{"formula": "cubic diamond (C)", "case": "tungsten on a lattice site, charge q = 0, 2S = 2, n_def = 1×10²⁰ cm⁻³", "xc": "r2SCAN + T-matrix and Boltzmann transport", "remark": "this method missed its lab check; leaves out scattering by the defect's spin or reorientation", "κ_ph at T = 200 K [W/m-K]": 443, "κ_ph at T = 400 K [W/m-K]": 397, "κ_ph at T = 600 K [W/m-K]": 372}
{"formula": "substrate-free HfO2 film with a thickness of 8 cation layers, cut parallel to the (101) plane of the polar Pca21 crystal", "case": "[001] polar axis, adsorbate-free, equilibrium in-plane lattice, areas and face polarity taken before relaxation", "xc": "HSE06 on r2SCAN+rVV10 geometries", "remark": "not checked against measurements; the film left that phase as it relaxed, and what it became depends on the search", "slab energy in excess of the bulk crystal divided by the total area of both surfaces [J/m²]": 1.078, "energy with respect to the bulk monoclinic (P21/c) phase [meV per cation]": 378.5, "vacuum level step across the film (positive-polarization side minus negative-polarization side) [eV]": -0.01}
{"formula": "a-InGaZnO4 obtained at a quenching rate of 270 K ps⁻¹", "case": "O atom (bonded to 1 In, 1 Ga and 1 Zn; 2.74 Å from the defect) at an O vacancy holding one H (charge +1; as H on metal; the missing O was bonded to 2 In, 1 Ga and 1 Zn; nearest metals Ga at 1.8 Å, In at 2.2 Å, In at 2.3 Å, Zn at 2.4 Å and In at 3.6 Å)", "xc": "DFT (r2SCAN)", "remark": "not checked against measurements; a learned potential made the glass; without the cell's charged background, about 0.2 eV higher per unit of positive charge; with the core hole its sign may differ", "O 1s XPS binding energy shift (initial-state approximation) referenced to the mean of all O sites in the defect-free film [eV]": -0.20, "initial-state chemical shift of the O 1s XPS binding energy from the same atom's defect-free value [eV]": 0.08}
{"formula": "surface-bound CH3NH on aluminum-terminated RuAl(100)", "xc": "rev-vdW-DF2", "net Bader charge of the adsorbate [e]": -0.90, "ΔWF on adsorption, 1.07 nm² per adsorbate [eV]": -0.19, "ω_max of the adsorbate (harmonic) [cm^-1]": 3316}